DFT results

rev-vdW-DF2 run on MoCl4 adsorbed on the Mo(321) surface precovered with 7.2 × 10^14 Cl atoms/cm², A = 1.11 nm² (remark: the layer rearranges into a higher form than its reference, and a lower one may exist; an adsorbed state may be short-lived; it may split as it lands) finished: shortest bond from adsorbate Mo to surface Mo = 2.48 Å, shortest bond from adsorbate Cl to surface Mo = 2.50 Å, longest Mo-Cl bond length within the adsorbate = 2.70 Å